Computed values

| compound | space group | system | functional | remark | result |
|---|---|---|---|---|---|
| Pt4Cu3Al3 | P3m1 | - | HSE06 hybrid DFT | doubtful: it includes the strain energy of another functional's geometry | formation enthalpy -0.63 eV per atom |
| Pt2NiCu5 | P-4m2, No. 115 | - | vdW-DF2 | - | electronic DOS in a window of about ±0.4 eV centered on the Fermi energy 0.686 states/eV per atom |
| Nb4VC2N3 | P3m1, No. 156 | Fe atom occupying a vanadium lattice site, 1 in 4 | DFT (PBEsol) | - | electronic DOS in a window of about ±0.4 eV centered on the Fermi energy 0.395 states/eV per atom |
| La3In2Ga2 | C2/m, No. 12 | (010) facet, 8.3 Å film | BEEF-vdW | - | electronic DOS in a window of about ±0.2 eV centered on the Fermi energy 1.009 states/eV per atom |
| Cd6HgSe7 | R3m | neutral Li interstitial, 42-atom cell, from the pure elements | r2SCAN+D3(BJ) | - | formation energy E_f -0.64 eV |
| Mn2Cl2BrI | Cm, No. 8 | - | r2SCAN+rVV10 | - | largest on-site spin moment 4.577 μB |
| TaWMo2Se8 | Imm2, No. 44 | vanadium atom occupying a Mo lattice site, 1 in 4 | DFT-LDA | doubtful: the cells may differ in a second way, such as a distortion that only some of them made, so their differences needn't come from the stated change | electronic DOS in a window of about ±0.4 eV centered on the Fermi energy 0.441 states/eV per atom |
| Au3CuIn2 | P4mm, No. 99 | Al atom occupying an In lattice site (next to 6 Au and 4 Cu), 1 in 8 | DFT (PBEsol) | - | electronic DOS in a window of about ±0.4 eV centered on the Fermi energy 0.328 states/eV per atom |
| Pd3Sn4 | P-1, No. 2 | - | r2SCAN meta-GGA | - | a 4.218 Å; unit-cell parameter b 5.525 Å; length of lattice vector c 6.722 Å; crystallographic density D_x 9.150 g/cm³; mean nearest-neighbour distance 2.711 Å; average distance between Pd and its 8 nearest neighbours 2.795 Å |
| Pb2BiI | R-3m | - | r2SCAN meta-GGA | - | calculated band-gap energy 0.00 eV |
| Sr2Hf3S8 | C2/m, No. 12 | Se atom occupying a S lattice site (site 2 of 3), 1 in 16 | HSE06 hybrid DFT | - | substitution energy E_sub 0.37 eV |
| Pd2Cu2Sn | C2/m, No. 12 | (100) facet, 12.6 Å film | HSE06 hybrid DFT | - | E_vac − E_F 4.42 eV |